Computed values

At the r2SCAN meta-GGA level, Fe4PdPt3 [I4/mmm, tetragonal] shows a density of 13.71 g/cm³, a mean distance to the nearest neighbour of 2.679 Å, a lattice constant a of 5.465 Å, a lattice constant c of 7.423 Å and a mean distance from the Fe site to its 12 nearest neighbours of 2.697 Å.
According to r2SCAN meta-GGA, Zr3InB4 [Pmmm, orthorhombic] has an electron-phonon coupling constant λ of 0.438 and an electrons' mean free path at 300 K of 6.372 nm.